First-principles data

compound; space group; case; functional; remark; result
amorphous indium zinc oxide with an atomic In:Zn ratio of 5:1; -; In atom (bonded to 5 O at 2.05 to 2.34 Å), undefected host, quenched structure no. 4; HSE06 on r²SCAN geometries; "such values missed their lab check, which had only other elements; a learned potential made the glass"; ¹¹⁵In NMR quadrupolar coupling parameter C_Q -373 MHz
Ni₂Si; Pnma; Brᵢ diffusion, stable configuration: substitutional Br on the Si sublattice plus the ejected Si atom; PBEsol on rescaled r²SCAN geometries; "not checked against measurements; the whole cell distorts with the interstitial, so it may depend much on the cell's size; the small cell strains the interstitial, raising its energy; the small cell strains the saddle, raising its energy; the whole cell distorts at a saddle, so it may depend much on the cell's size; an unconverged hop may be higher; a lower path may have been missed"; "3D migration energy barrier E_m without zero-point correction 0.89 eV; activation energy for three-dimensional migration including r2SCAN zero-point energy 0.88 eV"
Mo(110) (clean surface); -; "C atom (bonded to O and Cr; one of 3 alike) of intact adsorbed Cr(CO)6, 0.89 nm⁻² coverage"; r²SCAN ΔSCF on r²SCAN+rVV10 geometries; its lab check passed, but had no case like this; BE(C 1s) relative to the Fermi edge with single-line experimental calibration 286.11 eV
clean GaN(101̄0); -; ordered monolayer of the carboxylic acid C3H6O2 (R-COOH → RCOO* + H*, R = ethyl, H* on a surface anion), molecules packed at 3.04 per nm², 1 to a cell; optB88-vdW on rev-vdW-DF2 geometries; "this kind of calculation missed its lab check; such changes were mostly too negative"; work function shift relative to the uncoated surface, from the vacuum potential step in the absence of band bending -1.59 eV
the gas-phase protolysis Sn(CH3)2(NH2)2 + NH3 → Sn(CH3)(NH2)3 + CH4; -; -; transition-state theory with Eckart tunneling on ωB97M-V//ωB97X-D3(BJ); this method missed its lab check on rates; "decadic logarithm of the fraction of reactive collisions in the infinite-pressure limit at 100 °C -26.2; decadic logarithm of the fraction of reactive collisions in the infinite-pressure limit at 200 °C -21.7; decadic logarithm of the fraction of reactive collisions in the infinite-pressure limit at 300 °C -18.7; decadic logarithm of the fraction of reactive collisions in the infinite-pressure limit at 400 °C -16.5"
amorphous indium gallium oxide with an atomic In:Ga ratio of 1:2; -; "O atom (neighbours Ga at 1.88 Å (which has 4 O), Ga at 2.01 Å (5 O), In at 2.16 Å (5 O), In at 2.45 Å (5 O); 1.63 Å from the defect) at an O vacancy (charge +2; the missing O was bonded to 2 In and 1 Ga; nearest metals In at 2.1 Å, Ga at 2.2 Å, In at 2.5 Å, In at 2.9 Å and In at 3.1 Å)"; HSE06 on r²SCAN geometries; "such values missed their lab check; a learned potential made the glass; includes a lasting rearrangement of the glass"; "electric quadrupole coupling constant C_Q of the O-17 nucleus 2.99 MHz; asymmetry parameter of the nuclear quadrupole interaction 0.25"
dissociation of adsorbed RuCl₂(CO)₃ into adsorbed RuCl(CO)₃ and Cl on Si-precovered Ru(0001) (11.8 Si atoms per nm²); -; supercell area of 1.02 nm²; rev-vdW-DF2; "this method missed its lab check on clean surfaces' barriers; the layer has a lower arrangement that the search missed; an earlier saddle may be higher"; "apparent activation barrier, referenced to the gas-phase reactant -3.34 eV; ΔΔE_TS (covered − clean, each vs. gas phase) 1.47 eV"
cubic diamond (C); -; (Si_C + Va_C) complex, charge -1, spin 1/2, about C2h symmetry, nucleus: C with 4 C at 1.53 to 1.55 Å, 2.47 Å from the atom with the most spin, mean of 4 alike; HSE; -; "smallest-magnitude principal value of the ¹³C hyperfine tensor 4.25 MHz; ¹³C hyperfine tensor eigenvalue with the second-largest absolute value 4.31 MHz; ¹³C hyperfine tensor eigenvalue with the largest absolute value 10.3 MHz; core spin-polarisation contribution to the ¹³C Fermi contact term -1.94 MHz"
baddeleyite-type HfO₂; -; (Sc_Hf + Zr_Hf) complex, charge +1, spin 1, about C1 symmetry, nucleus: O with 1 Sc at 2.16 Å and 2 Hf at 2.16 to 2.23 Å, with the most spin; r²SCAN on HSE06 geometries; in a test radical the isotropic part was over 25% off the all-electron value; "¹⁷O hyperfine coupling (A_xx + A_yy + A_zz)/3 -41.9 MHz; anisotropic ¹⁷O hyperfine coupling constant b (A∥ = a + 2b) -53.2 MHz"
a shorted capacitor of polar (Pca21) Hf0.5Zr0.5O2 (001) between Ti-ended TiN(111) electrodes; -; 8 cation planes thick, ordered alloy, rock-salt TiN strained to fit the film, abrupt single-domain model, polarization counted from cubic fluorite, polarized from bottom to top, with one added O atom in the bottom electrode, one per 79 Å², neutral cell; PBEsol with a finer k-mesh on r²SCAN+rVV10 geometries; "not checked against measurements; an electrode reconstructed; the defect may be spread over several sites; the film became distorted at an interface"; ΔE_f(added O), O₂ reference at 0 K, uncorrected -4.55 eV
baddeleyite (ZrO₂); -; Au_Zr, net spin moment: 0 μB for charge +1, 1 μB for charge 0; DD-r²SCAN; "one charge is never the lowest (negative U); one vibration describes it poorly; from an extrapolated curve; such values missed their lab check"; Huang-Rhys parameter for charge state +1, from the relaxed geometry of charge state 0 40
amorphous gallium zinc oxide with an atomic Ga:Zn ratio of 1:1; -; O atom (bonded to 1 Ga and 3 Zn at 1.88 to 2.19 Å), undefected host, quenched structure no. 4; r²SCAN; "such values missed their lab check; a learned potential made the glass"; "electric quadrupole coupling constant C_Q of the O-17 nucleus -3.26 MHz; asymmetry parameter of the nuclear quadrupole interaction 0.49"
SiGe (F-43m) with Zn on 6.25% of the Si sites (1.5×10²¹ cm⁻³); -; ordered alloy, periodic array of neutral dopants, at the undoped r2SCAN lattice, no spin-orbit coupling; HSE06 on r²SCAN geometries; not checked against measurements; "doping shift ΔE_v of the lowest-energy component of the split VB edge -0.841 eV; spectral weight of the lowest sublevel of the split valence band edge 15 %; ΔE on doping of the 2nd-lowest split VBM level 0.442 eV; spectral weight of the second-lowest sublevel of the split valence band edge 82 %"
pristine InP(110); -; "surface In atom (bonded to 3 P, and to N of the adsorbate; 0.4 Å below the adsorbate-free surface's top heavy atom) beside the adsorbed product of the step Ti(NMe2)4 → Ti(NMe2)3* + NMe2*, 0.68 nm⁻² coverage"; r²SCAN+rVV10; the product may have lower forms; "shortest In–P bond length 2.53 angstrom; maximum In–P bond length 2.57 angstrom; In(surface)-N(adsorbate) bond distance 2.42 angstrom"
Nb-doped 2H-MoTe₂ (P63/mmc) with 2% of Mo sites substituted (2.6×10²⁰ cm⁻³); -; bulk layered material, ordered neutral dopants, lattice constants fixed at pristine r2SCAN+rVV10 values, SOC neglected; r²SCAN on r²SCAN+rVV10 geometries; "the same calculation in HSE06 missed its lab check; the sampled k-points may miss some valleys"; "hole optical mass 1.37 mₑ; Drude plasma frequency 0.512 eV"
(011)-twinned MnP-type NiSi with Si replaced by Ti at the twin boundary; -; solute coverage 3.01 atoms/nm²; r²SCAN + Landauer transport; "this method missed its lab check on pure metals' clean boundaries; the solute hardly binds there; the solute's site lies off the boundary plane; the solute changed the boundary's structure; may not be converged"; "added area-specific resistance vs. the undoped boundary 0.75 fΩ m²; RA product 2.58 fΩ m²; R̄ 59.3 %; conductance per area from the Landauer formula 0.2294 ×10¹⁵ S/m²"
single Ga atom adsorbed on a suspended 2H-MoS₂ monolayer; -; -; HSE; -; "lowest-energy charge state for a mid-gap Fermi level 1 e; most positive stable charge state 1 e; lower limit of the stable charge-state range 0.00 e"
reaction Rh(acac)(cod)* → Rh(cod)* + acac* on Rh(100); -; acac: acetylacetonate, cod: 1,5-cyclooctadiene; r²SCAN+rVV10//rev-vdW-DF2; the same calculation in rev-vdW-DF2 missed its lab check; "E_TS − E_IS, with the adsorbed reactant as initial state 0.67 eV; apparent activation barrier, referenced to the gas-phase reactant -3.33 eV"
Si0.5Ge0.5(100)-(2×1), with one H on each dimer atom; -; etch step (*Ge)2(*SiH)Ge• + CH3Cl(g) → (*Ge)2(*SiH)GeCl + CH3(g) (the dangling bond taking Cl from CH3Cl), 1.22 nm² cell; r²SCAN+rVV10; "this method missed its lab check on barriers; one random arrangement of the alloy; semilocal DFT tends to lower or remove radicals' barriers"; "ΔE‡ relative to the adsorbed reactants 0.46 eV; energy of the transition state with respect to the infinitely separated reactants 0.21 eV; backward activation energy E_a,b (adsorbed products as reference) 0.41 eV; max(E_later − E_earlier) over all pairs of states on the reaction pathway, desorption included 0.46 eV"
Si-Si bond oxidation by H₂O₂ in water (silicon cluster model SiH(SiH₃)₂-SiH₃); -; stepwise oxidation mechanism, 4 additional explicit waters, etchant concentration 1 mol/L; ωB97M-V/SMD//B3LYP-D4; this method missed its lab check; "gas-phase electronic energy term in the Gibbs free energy barrier ΔG‡ at 25 °C 84.8 kJ/mol; implicit solvation term in ΔG‡ (25 °C) -7.2 kJ/mol; zero-point component ΔE_ZPE of the Gibbs activation energy at 25 °C 1.8 kJ/mol; finite-temperature enthalpy correction to the Gibbs free energy barrier (without ZPVE) at 25 °C -2.4 kJ/mol; entropic barrier −TΔS‡ at 25 °C 57.8 kJ/mol"
alpha-Al₂O₃; -; (La_Al + Zn_Al) complex, global-minimum configuration found for each charge state; HSE; not checked against measurements; "lowest principal value of the elastic dipole tensor for q = -1, E_F = E_VBM (positive = expansive) 18.9 eV; intermediate principal component of the defect elastic dipole in charge state -1, Fermi energy at the valence-band maximum, positive for a defect that expands the host 45.0 eV; largest principal value of the elastic dipole tensor in charge state -1 with the Fermi level at the VBM (positive for lattice expansion) 48.7 eV"
tetragonal P4mm PbZr₀.₅Ti₀.₅O₃(001) ferroelectric capacitor with Cu(001) electrodes under short-circuit boundary conditions; -; 16 cation planes thick, ending in (Zr,Ti)O2 below and PbO above, ordered alloy, fcc Cu strained to fit the film, single domain, polarized away from the top interface, planes counted from the interface that the polarization points away from; r²SCAN+rVV10; "not checked against measurements; an interface reacted"; "cation ⟨q_Bader⟩ in cation layer 7 1.40 e; cation ⟨q_Bader⟩ in cation layer 8 2.46 e; cation ⟨q_Bader⟩ in cation layer 9 1.40 e; cation ⟨q_Bader⟩ in cation layer 10 2.46 e; cation ⟨q_Bader⟩ in cation layer 11 1.40 e; cation ⟨q_Bader⟩ in cation layer 12 2.46 e"
protolytic cleavage of a ligand from ZrCl₄ by CH₃C(O)OH yielding Zr(CH₃C(O)O)Cl₃ and HCl in the gas phase; -; -; transition-state theory with Eckart tunneling on r²SCAN-D4//ωB97X-D3(BJ); the same calculation in ωB97M-V missed its lab check on rates; "log10 rate constant (cm3 molecule-1 s-1, 100 °C, high-P limit) -13.8; log10 rate constant (cm3 molecule-1 s-1, 200 °C, high-P limit) -14.0; log10 rate constant (cm3 molecule-1 s-1, 300 °C, high-P limit) -14.0; log10 rate constant (cm3 molecule-1 s-1, 400 °C, high-P limit) -14.0"
ZrHfO₄; Pc; (W_Hf + Hᵢ) complex, polar orthorhombic phase, Hf and Zr in alternate (001) planes, charge -2, spin 1/2, about C1 symmetry, nucleus: Zr with 7 O at 2.05 to 2.22 Å, 3.44 Å from the atom with the most spin; PBEsol on HSE06 geometries; -; integrated spin magnetization in the atom's Voronoi volume 0.008 electrons
added rhodium atom in densified amorphous SiO₂; -; Fermi energy at midgap; r²SCAN; "not checked against measurements; the glass is a bond-switching model"; charge state with the lowest formation energy 1 e
diamond cubic Si; Fd-3m; Ga on Si's site next to interstitial Mn, charge 0, spin 2, about Cs symmetry, nucleus: Si with 4 Si at 2.36 to 2.42 Å and 1 Mn at 2.74 Å, 2.74 Å from the atom with the most spin; r²SCAN on HSE06 geometries; the isotropic part lacks core polarization; "²⁹Si a_iso -3.99 MHz; ²⁹Si anisotropic hyperfine parameter b (with A∥ = a + 2b) -1.73 MHz"
bare C54-TiSi2(001); -; "C atom (in C3H9Si; bonded to 3 H and Si; one of 2 alike) of reacted SiMe3F (split into C3H9Si (on Si and Ti) and F (on Ti)), coverage 0.64 per nm²"; r²SCAN ΔSCF on r²SCAN+rVV10 geometries; "not checked against measurements; the thin slab distorts; the surface is metastable, as it has a lower form; other products may be lower"; "core-level C 1s binding-energy shift (relative to C bonded to 3 H and Si in gaseous SiMe3F, after adding the adsorbate-free surface's work function) -1.93 eV; initial-state part of the C 1s shift (relative to C bonded to 3 H and Si in gaseous SiMe3F, after adding the adsorbate-free surface's work function) 0.20 eV; final-state (screening) part of the C 1s shift (relative to C bonded to 3 H and Si in gaseous SiMe3F, after adding the adsorbate-free surface's work function) -2.13 eV"
Co(0001) (clean surface); -; "C atom (in CH3Al; bonded to 3 H and Al) of reacted AlMeCl2 (split into CH3Al (on Co) and 2 × Cl (on Co)), 1.19 nm⁻² coverage"; RPBE ΔSCF on r²SCAN+rVV10 geometries; "not checked against measurements; other products may be lower; the hole is probably overscreened in this small cell"; core-level C 1s binding-energy shift (relative to C bonded to 3 H and Al in gaseous AlMeCl2, after adding the adsorbate-free surface's work function) -1.97 eV
gas-phase protolysis SiH(N(CH3)2)(OH)2 + H2O → Si(N(CH3)2)(OH)3 + H2; -; -; r²SCAN-D4//ωB97X-D3(BJ); the same calculation in ωB97M-V missed its lab check on activation energies; ΔH‡(298 K) relative to separated reactants on the singlet surface 105.6 kJ/mol
the aqueous oxidation of the Si-Ge bond of Si(GeH3)(OH)2-GeH3 (a cluster model of SiGe) by H2O2; -; 6 further explicit waters, etchant at 1 mol/L, multistep oxidation; ωB97M-V/SMD//B3LYP-D4; "this method missed its lab check; ωB97M-V's barriers for Ge and SiGe are far above those from measured etch rates"; "gas-phase electronic energy term in the Gibbs free energy barrier ΔG‡ at 25 °C 18.0 kJ/mol; implicit solvation term in ΔG‡ (25 °C) 2.6 kJ/mol; zero-point component ΔE_ZPE of the Gibbs activation energy at 25 °C 1.6 kJ/mol; finite-temperature enthalpy correction to the Gibbs free energy barrier (without ZPVE) at 25 °C -2.9 kJ/mol; entropic barrier −TΔS‡ at 25 °C 62.3 kJ/mol"
Ag at the Mo(110)/TaN(0001) coincidence interface with N-terminated WC-type TaN; -; interfacial solute density of one atom per 1.05 nm², 15:14 surface cells in coincidence at 0.4°, TaN side strained by 1.4% and -0.7%; r²SCAN; "not checked against measurements; an idealized interface, with no sites tried inside the TaN; the fracture surfaces are metastable"; E_seg,FS (solute, bulk Mo substitutional site to TaN fracture surface, negative if bound) -1.19 eV
amorphous indium gallium oxide with an atomic In:Ga ratio of 2:1; -; "O atom (bonded to 1 In and 2 Ga; 3.30 Å from the defect) at an O vacancy (charge 0; the missing O was bonded to 2 In and 1 Ga; nearest metals Ga at 1.6 Å, In at 1.9 Å, In at 2.6 Å, Ga at 3.1 Å and In at 3.6 Å)"; HSE06 on r²SCAN geometries; "such values missed their lab check; a learned potential made the glass"; electric quadrupole coupling constant C_Q of the O-17 nucleus 5.19 MHz